Simulation summary

| Compound | Symmetry | Theory | Theoretical minimum direct band gap [eV] |
|---|---|---|---|
| Y₄O₃S₃ | P2/m | HSE06 | 1.740 |